r²SCAN gives Np2S3 (#62) a Np 6d PDOS at EF (states/eV/Np atom) of 0.015, a Np 5f PDOS at EF (states/eV/Np atom) of 0.061 and a S 3p PDOS at EF (states/eV/S atom) of 0.010.
r²SCAN predicts that AcAu3Si (#107) has a density of states at the Fermi level of 0.45 per eV per atom.
r²SCAN predicts that YCoNiB2 (#119) has an atomic volume of 11.7 Å³/atom.
r²SCAN gives La2Cu4GaSn3 (P-4m2) a number of electrons in occupied 5p states per Sn atom of 3.1 and a band center ε_5p − EF of occupied Sn states of -2.73 eV.
r²SCAN gives La8RuIn2 (#12) an atomic volume of 31.7 Å³/atom.
r²SCAN gives ZrTiSi4 (#38) a ratio of absorption cross-section to particle volume for a small sphere suspended in water at wavelengths of 400 to 700 nm of 9.4 μm²/μm³ and a ratio of absorption cross-section to particle volume for a small sphere suspended in water at wavelengths of 700 to 1350 nm of 4.2 μm²/μm³.
r²SCAN predicts that Cs2Na2ThO4 (C2/m) has an electron density-of-states effective mass of 0.52 m_e, an effective DOS Nc (T = 300 K) of 9.4e+18 cm^-3, an energy offset of the second conduction band from the first of 1.09 eV, a hole effective mass of 6.7 m_e, a density of states effective mass of holes of 7.7 m_e and an effective valence band density of states (300 K) of 5.3e+20 cm^-3.
r2SCAN shifted to the HSE06 gap predicts that CsRbCO3 (#15) has a direct absorption onset at α = 1 μm⁻¹ of 6.86 eV, a calculated absorption threshold measured from the band-gap energy of 1.33 eV, a direct absorption onset at α = 10 μm⁻¹ of 8.01 eV, an α_dir(589 nm) of 0.00 per μm and a theoretical maximum power conversion efficiency of a 0.5 μm thick solar cell from direct absorption of 0.0 %.